Computed values

| Formula | Space group | System | Functional | Remark | Result |
|---|---|---|---|---|---|
| (100) Pb7La3 surface | Cmmm, no. 65 | t_film = 7.1 Å | PBEsol | doubtful | average DOS within approximately ±0.2 eV of the Fermi level 0.746 states/eV per atom |
| (100) VTiGe2 surface | Imm2, no. 44 | t_film = 4.8 Å | PBEsol | - | average DOS within approximately ±0.2 eV of the Fermi level 0.926 states/eV per atom |
| (0001) In3Ni2 surface | P-3m1, no. 164 | t_film = 15.8 Å | LDA | - | average DOS within approximately ±0.2 eV of the Fermi level 0.376 states/eV per atom |
| platinum (Pt) | - | (001) slab, t_film = 4.0 Å | WC+SOC | - | average DOS within approximately ±0.2 eV of the Fermi level 1.758 states/eV per atom |
| alpha-magnesium metal | - | - | PBE | doubtful: the k-mesh, or the interpolation on it, may be too coarse | average DOS within approximately ±0.2 eV of the Fermi level 0.427 states/eV per atom |
| Nb2ZrHf2S10 | Cm, no. 8 | isolated sheet, 2 ML | r2SCAN+D3(BJ) | doubtful | average DOS within approximately ±0.2 eV of the Fermi level 0.343 states/eV per atom |
| Li5Sn2 | R-3m | - | LDA (VWN) | - | average DOS within approximately ±0.2 eV of the Fermi level 0.177 states/eV per atom |
| B2 RuAl | Pm-3m | (110) surface, 12.6 Å film | PW91 | - | average DOS within approximately ±0.2 eV of the Fermi level 0.929 states/eV per atom |
| (0001) hcp metallic lithium surface | - | t_film = 5.1 Å | LDA | - | average DOS within approximately ±0.2 eV of the Fermi level 0.549 states/eV per atom |
| (11-20) NiCoGe2Si2 surface | R3m, no. 160 | t_film = 5.8 Å | PBE | - | average DOS within approximately ±0.2 eV of the Fermi level 0.659 states/eV per atom |
| (001) orthorhombic tungsten semicarbide surface | - | t_film = 7.8 Å | PBEsol | - | average DOS within approximately ±0.2 eV of the Fermi level 0.617 states/eV per atom |
| VAsBr | P3m1 | - | PBE+D3(BJ) | - | average DOS within approximately ±0.2 eV of the Fermi level 0.711 states/eV per atom; Fermi-surface average of vF 2.078 10⁵ m/s; near-EF spin polarization 27.00 %; largest atomic spin magnetic moment 0.714 μ_B |
| (010) Sn8AuNi surface | C222, no. 21 | t_film = 22.8 Å | PBEsol | doubtful | average DOS within approximately ±0.2 eV of the Fermi level 0.432 states/eV per atom |
| titanium disilicide (TiSi2) | - | (001) thin film, roughly 8 Å in thickness, outermost Ti sites occupied by Hf | PBE | - | average DOS within approximately ±0.2 eV of the Fermi level 0.542 states/eV per atom |
| tetragonal WSi2 | I4/mmm | (001) surface, 15.6 Å film | PBEsol | - | average DOS within approximately ±0.2 eV of the Fermi level 0.376 states/eV per atom |
| TaNbC | P3m1 | (11-20) surface, 6.2 Å film | PBE | - | average DOS within approximately ±0.2 eV of the Fermi level 0.907 states/eV per atom |
| (100) Sn2HgAu9 surface | C2, no. 5 | t_film = 4.4 Å | PBE+D3(BJ) | doubtful | average DOS within approximately ±0.2 eV of the Fermi level 0.295 states/eV per atom |
| (11-20) GaInP2 surface | R-3m, no. 166 | t_film = 7.5 Å | LDA | - | average DOS within approximately ±0.2 eV of the Fermi level 0.347 states/eV per atom |
| MnGe | P213 | (001) surface, 9.4 Å film | PBEsol | doubtful | average DOS within approximately ±0.2 eV of the Fermi level 0.729 states/eV per atom |
| (001) IrNbSi surface | Pnma, no. 62 | t_film = 3.6 Å | r2SCAN | - | average DOS within approximately ±0.2 eV of the Fermi level 0.863 states/eV per atom |
| PdNiGeSi | Pmn21 | (100) surface, 5.2 Å film | PBEsol | doubtful | average DOS within approximately ±0.2 eV of the Fermi level 0.429 states/eV per atom |
| ZnCu | - | (110) thin film, ca. 8 Å thick | LDA | - | average DOS within approximately ±0.2 eV of the Fermi level 0.366 states/eV per atom |
| (110) CsCl-type nickel monoaluminide surface | - | t_film = 12.3 Å | r2SCAN | - | average DOS within approximately ±0.2 eV of the Fermi level 0.477 states/eV per atom |
| (001) Ni5Pd surface | P2/m, no. 10 | t_film = 18.3 Å | PBEsol | - | average DOS within approximately ±0.2 eV of the Fermi level 1.727 states/eV per atom; near-EF spin polarization -79.78 %; largest atomic spin magnetic moment 0.755 μ_B |